Compound & Symmetry & System & Method & Remark & Result \\
\hline
Ti3VO8 & Cm & - & MACE-MPA-0 (machine-learned potential) & - & shear modulus (VRH average) 50.65 GPa; VRH Young's modulus 136.8 GPa \\
delta′-LiAl$_3$ & Pm-3m & - & LDA & without LO-TO splitting & top zone-centre optical mode 382 cm⁻¹ \\
HfTiMo$_2$Si$_8$ & Pm & -1.6% biaxial strain parallel to (100) & SevenNet-l3i5 (machine-learned potential) & - & V/N 14.5 Å³/atom \\
FeMg$_3$S$_8$ & R-3 & - & PBEsol & - & V/N 16.8 Å³/atom \\